Computed values

When rhombohedral Sc₂GeBr₂ in R3̄m (at T = 300 K) is calculated with r2SCAN+rVV10, the median mean free path of heat-carrying phonons is 36 nm, the median heat-carrier speed is 2.3 km/s and the median lifetime of heat-carrying phonons is 14 ps.